The reaction MoCp2H2 → MoH(C5H5)2* + H* (opening one of the surface's Si-Si bonds; MoCp2H2 = bis(cyclopentadienyl)dihydridomolybdenum) on Si(100)-(2×1) with H-Si-Si-H surface dimers (one H per dimer atom) (A = 1.18 nm² per cell) was studied in r²SCAN+rVV10, where its dTS(Mo–Si) of the bond formed in the reaction equals 2.72 Å, its dTS(H–Si) of the bond formed in the reaction equals 2.42 Å, its dTS(Mo–H) of the bond cleaved in the reaction equals 1.88 Å, its Si-Si separation in the transition state, bond broken in the reaction equals 3.55 Å and its lower bound on ν_imag of the transition state equals 107 1/cm.